Calculated properties

| compound | space group | functional | remark | ΔE_mix vs. C2/m Mg2Sb2O7 and C2/m Zn2Sb2O7 [meV/atom] |
|---|---|---|---|---|
| MgZnSb2O7 | C2, monoclinic | HSE06 | doubtful: it includes the strain energy of another functional's geometry | 4.385 |